Relaxed structures from a DFT study of these cases:
- a Ga dangling bond (backed by three N) with added OH near the interface of SiO2 on the polar faces of Al0.25Ga0.75N
- a Ga dangling bond (backed by three N) near the interface of SiO2 on the polar faces of Al0.25Ga0.75N

They can include metastable forms and reference structures, such as a clean host or a free molecule. Learned potentials proposed many of the starting structures, and made any amorphous part.

A periodic cell (Al20Ga59H6N75O74Si33), relaxed in HSE06:
267
Lattice="11.4786 0 0 -0.4415 11.4701 0 0.8757 -0.6175 24.9292" pbc="T T T"
N 8.49 7.171 0.485
N 2.298 8.831 0.453
N 4.618 11.055 0.599
N 9.396 4.149 0.691
N 3.291 5.707 0.724
N 0.158 6.436 0.713
N 5.418 7.923 0.693
N 6.234 4.883 0.752
N 10.75 9.556 0.848
N 1.877 0.405 0.875
N 10.364 1.127 0.939
N 7.216 1.895 0.881
N 1.028 3.383 0.856
N 7.777 10.311 0.853
N 4.129 2.684 0.962
Ga 10.288 7.704 1.233
Ga 4.09 9.29 1.223
Ga 3.739 0.838 1.325
Ga 11.149 4.689 1.344
Ga 8.022 5.401 1.252
Ga 1.918 7.024 1.27
Ga 7.214 8.501 1.31
Al 1.048 10.056 1.284
Ga 6.787 0.075 1.361
Ga 9.004 2.385 1.413
Ga 2.783 3.962 1.428
Al 5.015 6.164 1.38
Al 9.48 10.846 1.44
Al 0.586 1.644 1.464
Ga 5.901 3.163 1.512
N 8.023 5.441 3.242
N 10.264 7.711 3.211
N 4.102 9.218 3.222
N 1.095 9.973 3.199
N 6.766 0.078 3.31
N 3.72 0.846 3.295
N 0.62 1.633 3.325
N 11.161 4.678 3.288
N 5 6.21 3.279
N 1.966 7.004 3.254
N 7.151 8.473 3.259
N 9.436 10.784 3.312
N 8.964 2.395 3.354
N 5.899 3.199 3.423
N 2.801 3.988 3.358
Ga 1.943 0.316 3.879
Ga 10.316 1.114 3.927
Ga 1.027 3.425 3.945
Ga 9.378 4.201 3.921
Al 6.308 4.97 3.93
Al 3.256 5.738 3.904
Ga 0.156 6.472 3.868
Ga 8.504 7.212 3.893
Al 5.415 7.977 3.872
Al 2.378 8.751 3.877
Ga 10.776 9.49 3.859
Ga 7.651 10.262 3.917
Ga 4.564 11.01 3.925
Ga 7.199 1.864 3.972
Ga 4.111 2.648 3.956
N 1.929 0.325 5.823
N 6.307 4.967 5.828
N 3.226 5.742 5.8
N 0.174 6.437 5.839
N 8.511 7.234 5.846
N 5.405 8.011 5.786
N 2.398 8.732 5.795
N 10.767 9.5 5.807
N 10.309 1.1 5.861
N 7.176 1.828 5.905
N 4.098 2.643 5.896
N 0.992 3.427 5.872
N 9.42 4.202 5.865
N 7.612 10.293 5.875
N 4.586 10.998 5.889
Ga 8.968 2.382 6.449
Al 11.17 4.673 6.427
Al 1.927 6.973 6.394
Ga 10.292 7.731 6.446
Ga 1.052 10.013 6.449
Ga 9.421 10.768 6.44
Al 6.755 0.074 6.481
Ga 3.686 0.833 6.483
Ga 0.608 1.607 6.466
Ga 5.881 3.177 6.492
Ga 2.77 3.961 6.473
Ga 8.063 5.454 6.515
Ga 4.985 6.236 6.522
Ga 7.164 8.491 6.499
Al 4.131 9.241 6.453
N 11.163 4.623 8.299
N 1.931 6.954 8.271
N 6.752 0.091 8.374
N 3.655 0.877 8.44
N 0.638 1.552 8.41
N 8.961 2.363 8.367
N 5.848 3.214 8.447
N 2.795 3.932 8.413
N 10.271 7.751 8.397
N 4.169 9.215 8.362
N 1.059 10.067 8.412
N 9.426 10.751 8.379
N 8.014 5.435 8.473
N 5.021 6.234 8.523
N 7.132 8.456 8.472
Al 4.094 2.677 8.949
Ga 0.149 6.423 8.851
Ga 2.37 8.72 8.937
Al 1.939 0.336 9.041
Ga 10.297 1.086 8.962
Ga 7.192 1.894 9.018
Ga 1.021 3.368 9.019
Ga 9.398 4.147 8.992
Ga 10.772 9.525 9.041
Ga 7.646 10.265 8.995
Ga 4.55 11.024 9.008
Al 6.288 4.942 9.138
Ga 3.211 5.715 9.112
Ga 8.516 7.218 9.103
Al 5.411 7.994 9.155
N 0.157 6.387 10.725
N 4.06 2.718 10.792
N 2.366 8.667 10.842
N 10.288 1.088 10.868
N 9.398 4.075 10.902
N 7.682 10.271 10.914
N 1.962 0.337 10.993
N 7.241 1.896 10.966
N 0.972 3.276 10.966
N 4.527 11.018 10.99
N 6.282 4.925 11.094
N 3.112 5.765 11.107
N 8.585 7.22 11.096
N 5.36 8.069 11.146
N 10.806 9.546 11.077
Ga 3.762 0.967 11.44
Ga 11.167 4.633 11.445
Ga 6.777 0.098 11.51
Al 0.541 1.51 11.539
Al 9.007 2.344 11.536
Al 1.731 7.018 11.499
Ga 10.455 7.681 11.498
Ga 9.415 10.81 11.524
Ga 5.805 3.067 11.581
Al 3.944 9.326 11.634
Ga 1.185 9.98 11.607
Ga 2.713 3.895 11.664
Ga 8.13 5.365 11.653
Ga 7.228 8.528 11.697
Ga 4.926 6.215 11.803
O 0.653 7.813 12.822
O 5.119 2.016 13.049
O 2.801 9.768 13.109
O 11.722 0.95 13.165
O 9.326 2.145 13.229
H 2.724 3.702 13.185
O 11.274 5.202 13.172
O 6.933 -0.119 13.276
O 8.603 5.153 13.382
O 7.604 8.907 13.455
O 5.007 6.074 13.635
H 0.521 7.403 13.684
O 9.095 11.053 13.716
Si 10.309 1.094 13.936
Si 7.525 10.403 14.031
Si 10.007 5.213 14.149
Si 5.241 2.285 14.652
O 3.284 7.701 14.665
Si 3.056 9.29 14.684
O 6.401 3.435 14.804
Si 4.164 6.367 14.97
O 10.028 6.606 15.041
O 4.441 10.025 14.989
O 3.77 2.716 15.172
O 10.212 4.05 15.233
O 3.02 5.231 15.223
O 10.644 1.488 15.466
O 5.656 1.022 15.558
O 6.972 10.489 15.558
O 1.192 3.24 15.677
Si 2.724 3.755 15.821
O 1.901 9.565 15.793
O 7.768 5.611 15.889
Si 5.431 10.931 15.877
Si 11.106 2.966 15.998
Si 7.149 4.093 16.082
Si 8.954 6.707 16.245
O 5.067 6.574 16.34
O 8.672 8.302 16.507
O 8.185 3.038 16.732
O 10.95 9.678 16.653
O 5.975 4.284 17.184
Si 1.004 9.417 17.152
O 3 3.826 17.389
Si 9.5 9.421 17.357
O 4.987 10.605 17.385
O 10.669 3.065 17.564
O 8.637 10.767 17.648
Si 5.625 5.783 17.675
O 9.507 6.206 17.684
O 1.107 7.958 17.904
Si 9.116 2.989 18.067
O 1.481 10.556 18.22
O 6.965 6.314 18.473
O 4.428 5.657 18.742
Si 3.166 4.635 18.752
Si 5.432 -0.431 18.937
O 8.92 1.62 18.876
Si 8.481 5.813 18.884
O 9.899 8.931 18.85
Si 8.517 0.07 18.982
O 8.64 4.204 19.041
O 1.865 5.569 18.978
O 4.532 0.909 19.127
O 6.95 -0.031 19.232
Si 1.416 7.093 19.272
Si 1.732 -0.354 19.744
O 3.429 3.45 19.805
O 4.501 9.748 19.808
O 2.135 1.197 19.942
O 2.641 7.846 20
Si 3.616 1.872 20.075
O 8.955 6.53 20.242
Si 9.998 9.858 20.186
O 11.242 10.873 20.166
O 11.614 6.917 20.27
O 8.72 10.821 20.282
Si 3.308 9.128 20.72
O 2.194 10.295 20.798
Si 10.218 7.145 21.048
O 10.082 8.736 21.322
O 4.35 1.903 21.508
O 5.79 -0.249 22.109
O 3.649 8.665 22.245
O 10.095 6.468 22.546
Si 5.244 1.165 22.607
O 5.363 4.206 23.228
O 6.149 8.636 23.178
O 11.473 4.29 23.295
O 2.763 4.698 23.349
O 1.573 7.306 23.251
O 6.433 1.944 23.388
O 10.212 1.922 23.385
O 8.781 4.104 23.393
O 7.4 6.258 23.398
O 1.547 0.868 23.519
Ga 6.02 10.373 23.541
O 8.205 -0.566 23.589
O 4.677 6.614 23.553
O 8.738 8.33 23.567
Si 2.711 8.376 23.556
O 10.335 10.347 23.644
O 4.123 0.659 23.741
Ga 7.02 3.718 23.733
Ga 1.203 5.567 23.689
Si 8.957 6.745 23.671
O 2.018 9.858 23.681
Si 10.21 3.463 23.804
Si 6.151 7.233 23.848
Ga 11.279 0.59 23.89
Si 4.211 5.076 23.852
Si 2.719 -0.061 24.047
Si 8.864 9.851 24.015
H 8.051 1.248 24.787
H 1.931 2.743 24.762
H 11.57 9.04 24.759
H 5.104 2.099 24.88
